| Crystal | System | Theory | Remark | Trap energy ET − EV for the +1/0 transition, with respect to the a-ZrO2 valence band [eV] | (+1/0) charge transition level below the CBM of amorphous ZrO2 [eV] | Trap energy ET − EV for the +1/0 transition, with respect to the a-Al2O3 valence band [eV] | (+1/0) charge transition level below the CBM of amorphous Al2O3 [eV] |
|---|---|---|---|---|---|---|---|
| O interstitial near the amorphous ZrO2/amorphous Al2O3 interface | on the a-ZrO2 side, 5.3 Å from interface 1, bonds to Zr: 3 at charge +2, 3 at charge -2 | hybrid DFT (HSE06) | one site in one model; a metastable level; the glass itself may hold the carrier; its depth differs with its charge; this method missed its lab check | 0.47 | 4.59 | 0.49 | 4.94 |